When the reaction O-H* + Si(NCO)4 → O-Si(NCO)3* + HNCO on a-SiO2 slab with 4.1 surface OH per nm² (simulation cell cross-section 1.45 nm²) is calculated with rev-vdW-DF2//r2SCAN+rVV10 (remark: r2SCAN+rVV10 missed its lab check on barriers; one patch of a glass that a learned potential made; the slab has a lower form), the apparent barrier (transition state vs. separated reactants) is 0.32 eV.
We ran rev-vdW-DF2//r2SCAN+rVV10 on the reaction Hf(NEtMe)4 → C12H31HfN4* + H* (by C-H scission; Hf(NEtMe)4 = tetrakis(ethylmethylamido)hafnium) at a full inhibitor layer of (dimethylamino)trimethylsilane (bound by SiMe3(NMe2) → SiC5H14N* + ½ H2; 1.9 per nm²) on pristine Ru(0001) (simulation cell cross-section 1.57 nm²) (remark: not checked against measurements; an unconfirmed saddle; the inhibitors move aside, over an unknown barrier) and found that its apparent barrier (transition state vs. separated reactants) is 0.27 eV, its ΔE‡ (from the adsorbed state) is 0.87 eV and its shift of the transition-state energy by the inhibitor, inhibited less uninhibited surface, each at its best site is 2.97 eV.
We ran rev-vdW-DF2//r2SCAN+rVV10 on the reaction Mo(CO)6 → MoC6O6(NH2)* (in which the surface's Si-N bond parts, with what it took from the surface in brackets) at a full inhibitor layer of trichloro(propyl)silane (bound by Si(nPr)Cl3 + H* → SiC3H7Cl2* + HCl; 2.6 per nm²), less one molecule per cell, on amorphous Si3N4 with 4.3 NH2 and 4.3 NH per 100 Å² of surface (simulation cell cross-section 1.16 nm²) (remark: not checked against measurements; from a constrained structure, not a true saddle; its edge-sharing tetrahedra may be unusually reactive; one patch of a glass that a learned potential made; the slab has a lower form) and found that its apparent barrier (transition state vs. separated reactants) is 1.66 eV, its ΔE‡ (from the adsorbed state) is 2.11 eV and its shift of the transition-state energy by the inhibitor, inhibited less uninhibited surface, each at its best site is 0.63 eV.
We ran r2SCAN+rVV10 on the reaction Mo(CO)6 → Mo(CO)5* + CO* at a full inhibitor layer of pyrrole (bound by pyrrole → C4H4N* + ½ H2; 4.7 per nm²), less one molecule per cell, on bare W(110) (1.48 nm² cell) (remark: not checked against measurements; from a constrained structure, not a true saddle) and found that its apparent barrier (transition state vs. separated reactants) is -0.61 eV, its ΔE‡ (from the adsorbed state) is 0.32 eV and its shift of the transition-state energy by the inhibitor, inhibited less uninhibited surface, each at its best site is 4.99 eV.
When the reaction O-H* + HfCl4 → O-HfCl3* + HCl at a full inhibitor layer of butylamine (bound by BuNH2 + OH* → C4H10N* + H2O; 4.2 per nm²), less one molecule per cell, on a-HfO2 slab with 6.7 surface OH per nm² (simulation cell cross-section 1.19 nm²) is calculated with optB88-vdW//r2SCAN+rVV10 (remark: not checked against measurements; an unconfirmed saddle; one patch of a glass that a learned potential made), the apparent barrier (transition state vs. separated reactants) is -0.94 eV, the ΔE‡ (from the adsorbed state) is 1.01 eV and the shift of the transition-state energy by the inhibitor, inhibited less uninhibited surface, each at its best site is 0.55 eV.
We ran HSE06-D3(BJ)//r2SCAN+rVV10 on the reaction O-H* + MoCl5 → O-MoCl4* + HCl at a full inhibitor layer of acetic acid (bound by AcOH + OH* → C2H3O2* + H2O; 5.4 per nm²) on a-Al2O3 slab with 7.2 surface OH per nm² (simulation cell cross-section 1.11 nm²) (remark: not checked against measurements; a higher saddle may lie on the way; a surface atom is drawn up, over an unknown barrier; an unconfirmed saddle; one patch of a glass that a learned potential made; other bonds change too; the reference layer relaxed to a lower form; the slab has a lower form) and found that its apparent barrier (transition state vs. separated reactants) is 1.59 eV, its ΔE‡ (from the adsorbed state) is 2.81 eV and its shift of the transition-state energy by the inhibitor, inhibited less uninhibited surface, each at its best site is 3.04 eV.